DFT results

Calculations on the V_Se⁰ defect (site 1 of 6) in Hf₅S₂Se₆Te₂ (P3m1) (45-atom supercell) with r2SCAN+D3(BJ) yield an average outward displacement of the defect's nearest neighbors of 0.341 Å and a largest displacement magnitude among host-lattice atoms of 0.363 Å.

Calculations on the V_Al⁰ defect (site 1 of 2) in MnFeAl₂ (I4̄m2) (36-atom supercell) with r2SCAN meta-GGA yield an average outward displacement of the defect's nearest neighbors of -0.026 Å and a largest displacement magnitude among host-lattice atoms of 0.133 Å.

Calculations on a neutral Sb vacancy (8-fold site) in CuZr2Sb3 (P-4m2) (24-atom cell) with r2SCAN meta-GGA yield an average outward displacement of the defect's nearest neighbors of 0.017 Å and a largest displacement magnitude among host-lattice atoms of 0.105 Å.

With r2SCAN meta-GGA, we obtain for the V_Pt⁰ defect (10-fold site) in LaPt₄Zn₆ (P6̄m2) (33-atom supercell) an average outward displacement of the defect's nearest neighbors of 0.005 Å and a largest displacement magnitude among host-lattice atoms of 0.097 Å.